Computed values

DFT-r2SCAN run on Be₅Co [F4̄3m, No. 216] finished: interband imaginary permittivity ε″ at 3 eV = 17, interband imaginary permittivity ε″ at 5 eV = 9.8
DFT-r2SCAN run on Hf4SbAs2P [P-6m2] finished: occupied As 4s band centre relative to EF = -12.57 eV, As 4p PDOS per atom integrated over occupied states = 3.7, occupied As 4p band centre relative to EF = -4.57 eV, P 3p PDOS per atom integrated over occupied states = 3.8, occupied P 3p band centre relative to EF = -3.98 eV
DFT-r2SCAN run on In₅YLa₄ [P4/mmm, No. 123] finished: Y–In nearest-neighbor distance = 3.25 Å, La–In nearest-neighbor distance = 3.42 Å
r²SCAN+U run on SnNpNaBr₆ [P3̄1c, No. 163] finished: total magnetic moment per atom = 0.44 μB per atom
r²SCAN+rVV10 run on AlCuSrBa [R3m, No. 160] finished: electric field gradient Vzz at Ba = -6.21 ×10²¹ V/m², ηQ(Ba) = 0.00, Ba NQCC (absolute value) = 35.4 MHz, position of the highest-frequency peak in the barium NQR spectrum = 17.7 MHz, electric field gradient Vzz at Cu = 4.36 ×10²¹ V/m², ηQ(Cu) = 0.00
r²SCAN+U+rVV10 run on CuSr₂O₂IBr [I4mm, No. 107] finished: electric field gradient Vzz at Br = -0.83 ×10²¹ V/m², ηQ(Br) = 0.00, Br NQCC (absolute value) = 6.21 MHz, position of the highest-frequency peak in the bromine NQR spectrum = 3.10 MHz
DFT-r2SCAN run on Rh₃ScLa₂Ge₄ [P4̄m2, No. 115] finished: interband imaginary permittivity ε″ at 0.5 eV = 60, interband imaginary permittivity ε″ at 0.75 eV = 45, interband imaginary permittivity ε″ at 1 eV = 32, interband imaginary permittivity ε″ at 1.25 eV = 18, interband imaginary permittivity ε″ at 1.5 eV = 19, interband imaginary permittivity ε″ at 2 eV = 12
DFT-r2SCAN run on Ru₂SrAs₂ [I4/mmm, No. 139] finished: electric field gradient Vzz at Sr = -5.00 ×10²¹ V/m², ηQ(Sr) = 0.00, Sr NQCC (absolute value) = 36.9 MHz, position of the highest-frequency peak in the strontium NQR spectrum = 6.15 MHz, electric field gradient Vzz at Ru = 3.92 ×10²¹ V/m², ηQ(Ru) = 0.00
r²SCAN+rVV10 run on TiY₂K₂S₆ [C2/m, No. 12] finished: E_hull = 48 meV/atom, cohesive energy = 5.05 eV per atom, theoretical density = 2.92 g/cm³
r²SCAN+U run on Ti₂CrBa₃O₉ [C2/m, No. 12] finished: electron effective mass for density of states calculations = 2.2 m₀, effective density of states for electrons at T = 300 K = 7.9e+19 per cm³, separation between the lowest conduction band and the next one of the same spin = 1.31 eV, hole effective mass = 5.0 m₀, hole density-of-states effective mass = 6.4 m₀, Nv at 300 K = 4e+20 per cm³
r²SCAN+rVV10 shifted to the HSE06 gap run on C₁₈H₁₀Cl₂N₄O₄ [P1̄, No. 2] finished: n(0) = 1.81, high-frequency dielectric constant = 3.27, RI at 589 nm = 1.85, Δn(λ → ∞) = 0.296, birefringence Δn at 589 nm = 0.335, reciprocal dispersive power = 25
DFT-r2SCAN run on CoY₂P [Amm2, No. 38] finished: Co–P nearest-neighbor distance = 2.49 Å, Y–Co nearest-neighbor distance = 2.88 Å, Y–P nearest-neighbor distance = 2.88 Å